First-principles data

With LDA, we obtain for ordered InSb0.25As0.25P0.5 (P-42m, no. 111) (remark: doubtful: it includes the strain energy of another functional's geometry) an energy of mixing from In4Sb3As and In4AsP3 in the P-43m structure of 26.95 meV/atom.